| crystal | case | functional | remark | tungsten-fluorine distance in the activated complex (bond being broken) [Å] | magnitude of the TS imaginary frequency with the slab atoms held fixed [cm^-1] | q_ads(TS), net Bader charge [e] | ZPE correction to Ea,fwd [eV] |
|---|---|---|---|---|---|---|---|
| WOF4* → WOF3* + F* on the Si-terminated tetragonal WSi2(112) surface with 3.2 N(CH3)2/nm² preadsorbed | periodic surface cell of 1.24 square nanometres | rev-vdW-DF2 | DFT didn't follow the whole path | 2.49 | 68 | -1.60 | 0.00 |